DFT results

unsupported 6-cation-layer slab model of the rutile (P42/mnm) TiO2 (110) surface, clean surface, 2×1 supercell; one-shot HSE06 on r2SCAN+rVV10 orbitals and geometries (remark: not checked against measurements; these methods wrongly put other TiO2 phases below rutile); formation energy from the bulk rutile polymorph (P42/mnm): 98.4 meV per cation